Simulation summary

| Compound | Symmetry | Functional | Remark | Maximum zone-center phonon frequency (no LO-TO splitting) [1/cm] |
|---|---|---|---|---|
| Cs2HgFBr3 | Immm | r²SCAN | without LO-TO splitting | 230 |
| YScIn2N4 | P4mm | AM05 | without LO-TO splitting | 604 |